First-principles data

PBEsol gives tetragonal Au3 In3 N2 P2 [P4mm] a N(E) within ~0.2 eV of E$_{F}$ of 0.307 states/eV per atom.
optB88-vdW predicts that tetragonal Ti2 W1 [I4/mmm] (-0.75% (001) biaxial strain) has a N(E) within ~0.2 eV of E$_{F}$ of 1.660 states/eV per atom and a ⟨v$_{F}$⟩ of 2.830 10⁵ m/s.
r2SCAN predicts that cubic Ag1 Ni2 Sn1 [Fm$\bar{3}$m] (fixed Ni$_{2}$MnSn cell) has a N(E) within ~0.2 eV of E$_{F}$ of 0.501 states/eV per atom, a ⟨v$_{F}$⟩ of 6.941 10⁵ m/s and a highest spin magnetic moment among all atomic sites of 0.000 Bohr magnetons.
LDA predicts that trigonal C1 N2 Ti2 V1 [P$\bar{3}$m1] (remark: doubtful) has a N(E) within ~0.2 eV of E$_{F}$ of 0.473 states/eV per atom.